Calculated properties

crystal & space group & method & remark & ΔH$_{mix}$ relative to RuAl (Pm-3m) and RuSi (Pm-3m) [meV atom⁻¹] \\
\hline
Ru3Al2Si & P-3m1 & GGA-PBE & doubtful: it includes the strain energy of another functional's geometry & -53.34 \\